DFT results

Al2ScSn [P4/mmm, No. 123] by PBEsol (remark: doubtful) -> mean Fermi velocity ⟨v_F⟩ 5.866 10⁵ m/s
PtCoO2 [R-3m], +2.4% biaxial strain in the (0001) plane by vdW-DF-C09 -> mean Fermi velocity ⟨v_F⟩ 6.303 10⁵ m/s, ΔE vs. the undeformed cell 14.97 meV per atom, average in-plane stress (tensile positive) 9.615 GPa
ScRhNiCu [F-43m, No. 216] by WC -> mean Fermi velocity ⟨v_F⟩ 3.085 10⁵ m/s
RbErTe2 [R-3m, No. 166], with the lattice vectors of KErTe2 by PBEsol -> mean Fermi velocity ⟨v_F⟩ 0.531 10⁵ m/s, spin polarization P close to the Fermi level -87.26 %, largest single-site spin moment (m_max) 2.665 Bohr magnetons
SrNi2Cd [R-3m, No. 166] by r²SCAN (remark: doubtful) -> mean Fermi velocity ⟨v_F⟩ 4.848 10⁵ m/s
Nb2VMn [Fm-3m, No. 225] by HSE06 -> mean Fermi velocity ⟨v_F⟩ 4.733 10⁵ m/s, elastic stiffness coefficient c11 315.8 GPa, elastic stiffness coefficient c12 163.2 GPa, elastic stiffness coefficient c44 -12.44 GPa
ZnAgCu [I4mm, No. 107] by PBEsol (remark: doubtful) -> mean Fermi velocity ⟨v_F⟩ 12.07 10⁵ m/s
MoNb [Fd-3m, No. 227], with the lattice vectors of TaNb by LDA (remark: doubtful) -> mean Fermi velocity ⟨v_F⟩ 6.770 10⁵ m/s
MgWPt2 [P4/mmm, No. 123] by PBEsol (remark: doubtful) -> mean Fermi velocity ⟨v_F⟩ 5.432 10⁵ m/s
InYSn2 [P4/mmm] by r²SCAN (remark: doubtful) -> mean Fermi velocity ⟨v_F⟩ 8.006 10⁵ m/s
AuPAs [P3m1, No. 156] by LDA (remark: doubtful) -> mean Fermi velocity ⟨v_F⟩ 9.856 10⁵ m/s
Hf2TiRh [P4/mmm], on the lattice of Hf2ZrRh by rSCAN (remark: doubtful) -> mean Fermi velocity ⟨v_F⟩ 2.604 10⁵ m/s
Ca2PtAu [P4/mmm, No. 123] by r²SCAN -> mean Fermi velocity ⟨v_F⟩ 6.941 10⁵ m/s, orientationally averaged unscreened plasma frequency 5.770 eV, Drude plasma frequency for light polarized in the basal plane 5.824 eV, ω_p ∥ c 5.659 eV, direction-averaged ρλ 13.14 10⁻¹⁶ Ω m², resistivity–mean free path product in the basal plane 12.56 10⁻¹⁶ Ω m²
Pt3Pd [Pm-3m], on the lattice of Pt3Ag by optB86b-vdW (remark: doubtful) -> mean Fermi velocity ⟨v_F⟩ 2.732 10⁵ m/s
Ti2PdAg [P4/mmm] by HSE06 -> mean Fermi velocity ⟨v_F⟩ 3.646 10⁵ m/s
Ti2MoNi [P4/mmm, No. 123] by LDA (remark: doubtful) -> mean Fermi velocity ⟨v_F⟩ 2.791 10⁵ m/s